Computed values

yttrium hexaboride (YB<sub>6</sub>) (space group No. 221), (111)-oriented surface, 11.8 Å film by GGA-PBE => work function 4.29 eV [experimental value: YB6 (Pm-3m): work function = 2.2 eV]
Hg<sub>2</sub>AsI (11-20) (space group No. 160), 9.0 Å film by PET-MAD-S 1.6 (machine-learned potential) => surface energy 0.09 J/m²
Cd<sub>2</sub>ZnSe<sub>3</sub> (100) (space group No. 119), 8.5 Å film by GGA-PBE => mean distance to the nearest neighbour 2.537 Å, distance between the film's outermost nuclei 6.909 Å, shortest distance between two atoms 2.433 Å
hcp cobalt metal (space group No. 194), platinum at a substitutional site, 1 in 36 by GGA-PBEsol => substitution energy -0.10 eV
NbWS<sub>2</sub>Se<sub>2</sub>, arsenic-for-selenium substitution (next to 2 Nb and 1 W) in a sheet, under +1.6% of biaxial strain in its plane, 25% As by PBE+SOC (remark: doubtful) => work function 5.50 eV
covellite copper(II) sulphide (space group No. 194), neutral copper vacancy defect (3-fold site), 36-atom cell, S-rich by r²SCAN (remark: doubtful: it includes the strain energy of another functional's geometry) => formation energy 0.43 eV
LaIrSi3 (space group I4mm), (100) surface, 6.4 Å film by r²SCAN => work function 4.03 eV
Al2CO (space group Ima2), (010) surface, 7.8 Å film by HSE => computed smallest direct gap 1.498 eV
cobaltous chloride (CoCl<sub>2</sub>) (space group No. 12), copper-for-cobalt substitution, 1 in 12 by r2SCAN+rVV10 => net spin moment of the cell 2 μB, largest spin moment on one atom 2.598 μB
Pb<sub>4</sub>S<sub>3</sub>Se (10-10) (space group No. 166), 6.1 Å film by GGA-PBEsol => mean distance to the nearest neighbour 2.709 Å, distance between the film's outermost nuclei 6.441 Å, shortest distance between two atoms 2.558 Å
RbInBr<sub>4</sub> (010) (space group No. 14), 3.6 Å film by GGA-PBEsol => mean distance to the nearest neighbour 2.706 Å, distance between the film's outermost nuclei 2.209 Å, shortest distance between two atoms 2.570 Å
WRh<sub>3</sub> (space group No. 194) by PET-OMAD-S (machine-learned potential) => formation energy -0.31 eV per atom
WC-type niobium(III) nitride (11-20), 8.8 Å film by GGA-PBEsol => mean distance to the nearest neighbour 2.138 Å, distance between the film's outermost nuclei 7.143 Å, shortest distance between two atoms 2.039 Å
WMoAl10 (space group P312), neutral Al vacancy (site 5 of 5), 36-atom cell by DFT-LDA (remark: doubtful: the average over energy may be far from the value at the Fermi level itself, and can even change the other way) => density of states within about 0.4 eV of the Fermi level 0.279 states/eV per atom
defect chalcopyrite zinc indium selenide, neutral zinc vacancy defect, under -1% of biaxial strain in the (001) plane, 35-atom cell by HSE (remark: doubtful) => net spin moment of the cell 2 μB
Mg<sub>4</sub>CdO<sub>5</sub> (010) (space group No. 71), 8.7 Å film by GGA-PBEsol => ionization potential 5.03 eV